Task: estimate the PET-OMat-S (machine-learned potential) result for cubic Mg3SbH3 in Pm-3m.
Answer: energy of formation 0.2 eV/atom

Q: What does PBE give for tetragonal SrMnSi2 in I4/mmm?
A: The volume is 21 Å³/atom.

Q: What does MACE-MPA-0 (machine-learned potential) give for monoclinic CoPd2Ni3 in C2 (remark: without LO-TO splitting)?
A: The top optical phonon is 250 cm-1.

Q: What does PBE give for RuNi in R-3m (-1% biaxial strain in the (0001) plane)?
A: The density of states within about 0.2 eV of the Fermi level is 1.381 states/eV per atom, the energy relative to the unstrained cell is 4.683 meV/atom and the mean in-plane stress, positive in tension is -5.854 GPa.

Task: estimate the PBE+D3 result for tetragonal CaCu2GeSe4 in I-4.
Answer: energy of formation -0.6 eV/atom

Q: What does rSCAN give for hexagonal ordered W0.5Mo0.5OS in P-6m2 (remark: doubtful: it includes the strain energy of another functional's geometry)?
A: The energy of formation is -1.3 eV/atom.

Q: What does PBE give for cubic MgTe in Fm-3m (remark: doubtful: it includes the strain energy of another functional's geometry)?
A: The energy relative to the wurtzite structure is 66.08 meV/atom.

Q: What does rSCAN give for an atomically thin sheet of SnI2?
A: The lowest optical phonon at the zone centre (negative if imaginary) is 58.65 cm⁻¹.

Task: estimate the PBEsol result for Li4CoZnIn2 in R3m.
Answer: energy of formation -0.1 eV/atom

Task: estimate the HSE06@PBE result for an atomically thin sheet of Bi5SbSeTe8.
Answer: ionization energy 5.5 eV

Q: What does MACE-MPA-0 (machine-learned potential) give for monoclinic Pt2CoPdGe2Si2 in Pm (remark: without LO-TO splitting)?
A: The top optical phonon is 349 cm-1.

Q: What does rev-vdW-DF2 give for PbMoCSn in P3m1?
A: The density of states within about 0.4 eV of the Fermi level is 0.752 states/eV per atom.